Simulation summary

B3LYP-D4/C-PCM with no outer waters predicts that the uncharged aqueous species [CaCl(OH)(H2O)5] (distorted pentagonal bipyramidal, singlet) has a Ca–Cl bond length of 2.691 Å, a d_min(Ca–OH2) of 2.410 Å, a largest Ca–Ow bond distance of 2.535 Å and a Ca–OH bond length of 2.414 Å.